1. α-Al2O3 (No. 167), Ge–Zn complex (Ge_Al–Zn_Al), charge -1, spin 1/2, about C3 symmetry, nucleus: Al with 6 O at 1.83 to 2.00 Å, 3.46 Å from the atom with the most spin, mean of 3 alike: HSE06 (remark: this charge is never the stable one; the isotropic part lacks core polarization) smallest-magnitude principal value of the ²⁷Al hyperfine tensor 6.28 MHz, principal ²⁷Al hyperfine coupling of second-largest magnitude 6.72 MHz, principal ²⁷Al hyperfine coupling of largest magnitude 8.32 MHz